- InCl3 adsorbed on hydroxylated monoclinic HfO2(-111), with 2.3 terminal OH and 2.3 bridging OH per nm², coverage 0.76 per nm², intact: r²SCAN+rVV10 adsorbate net charge from Bader analysis -0.09 e, ΔE_vac on adsorption 0.80 eV